formula; system; method; remark; quadrupole coupling C_Q of ¹⁷O [MHz]
amorphous InGaZnO4 with a low mass density of 5.53 g cm⁻³; "O atom (bonded to 1 Ga and 2 Zn; 2.82 Å from the defect) at an O vacancy holding two H (charge 0; as two H on metals; the missing O was bonded to 1 Ga and 2 Zn; nearest metals Zn at 1.7 Å, Ga at 2.2 Å, Zn at 2.6 Å, Zn at 3.3 Å and Ga at 3.7 Å)"; HSE06 on r²SCAN geometries; "such values missed their lab check; a learned potential made the glass; includes a lasting rearrangement of the glass"; 3.89